Compound & System & Theory & Remark & Residual energy change ΔE (relaxed slab and departed species at rest minus unperturbed slab and free projectile) [eV] \\
\hline
clean Si(100)-p(2×2) with buckled dimers & one impact of a neutral 25 eV Xe atom, perpendicular impact, aimed 1.79 Å laterally from a surface Si atom at the very top and 0.84 Å from a deeper Si atom 1.4 Å beneath the top, 0 K slab & r2SCAN meta-GGA & not checked against measurements; a longer run might end differently; not converged with the k-mesh; one trajectory, not a mean & 5.27 \\